Calculated properties

[GGA-PBEsol] CaHgSn2 (P4/mmm) (remark: doubtful): average Fermi velocity = 6.650 10⁵ m/s
[GGA-PBEsol] NiSc (Pm-3m), under biaxial strain of +1.5% in the (001) plane: average Fermi velocity = 6.035 10⁵ m/s, strain energy E_s = 3.800 meV atom⁻¹, mean in-plane normal stress in the tension-positive convention = 2.602 GPa